First-principles data

We ran r2SCAN + T-matrix and Boltzmann transport on W on B's site in cubic BAs (space group F-43m) (charge -1, W relaxed off the site, like an interstitial beside a vacancy, no free-carrier scattering) (remark: this method missed its lab check on dopants that give free carriers; rough, as its electronic state depends on the k-points) and found that its lattice thermal conductivity at 300 K (1e17 defects/cm³) is 1370 W/(m K), its lattice thermal conductivity at 300 K (1e18 defects/cm³) is 905 W/(m K), its lattice thermal conductivity at 300 K (1e19 defects/cm³) is 260 W/(m K) and its lattice thermal conductivity at 300 K (1e20 defects/cm³) is 66.1 W/(m K).
We ran transition-state theory with Eckart tunneling on PBE0-D3(BJ)//ωB97X-D3(BJ) on the gas-phase protolysis SiCl4 + (CH3)3CNH2 → SiCl3NHC(CH3)3 + HCl (remark: the same calculation in ωB97M-V missed its lab check on rates) and found that its log10 of the rate constant in cm³ molecule⁻¹ s⁻¹ (100 °C, high-pressure limit) is -21.8, its log10 of the rate constant in cm³ molecule⁻¹ s⁻¹ (200 °C, high-pressure limit) is -20.4, its log10 of the rate constant in cm³ molecule⁻¹ s⁻¹ (300 °C, high-pressure limit) is -19.5 and its log10 of the rate constant in cm³ molecule⁻¹ s⁻¹ (400 °C, high-pressure limit) is -18.8.
When a freestanding ZrO₂ membrane with (111) faces and 5 cation layers, derived from the polar oIII polymorph (Pca2_1) (polar axis along c, 1 HF adsorbed on each surface per 46 Å² cell) is calculated with one-shot HSE06 on r2SCAN+rVV10 orbitals and geometries (remark: not checked against measurements), the energy of the crystal that it was cut from relative to the bulk monoclinic (P21/c) phase is 62.4 meV per cation.
We ran rev-vdW-DF2 on an ordered monolayer of the amine C4H11N (R-NH2 → RNH2*, R = butyl) on clean anatase TiO₂(101) surface (grafting density 5.17 molecules/nm², 2 per simulation cell) and found that its number of gauche bonds in the tails is 0 per cell, its mean number of bonds to the surface is 1 per molecule and its mean bond length from the molecule's N to the surface's Ti is 2.33 Å.